DFT results

## hexagonal BaY (P6₃/mmc, No. 194)
PBEsol results
enthalpy of formation: 0.3 eV/atom

## tetragonal HfPdNi₂Ge₂ (P4mm, No. 99)
PET-OMat-S (machine-learned potential) results
enthalpy of formation: -0.5 eV/atom

## tetragonal RuGe₂ (I4/mcm, No. 140)
r²SCAN-L results
enthalpy of formation: -0.1 eV/atom

## orthorhombic Cd₂Be₃S₃Se₂ (Imm2, No. 44)
r²SCAN results
enthalpy of formation: -0.9 eV/atom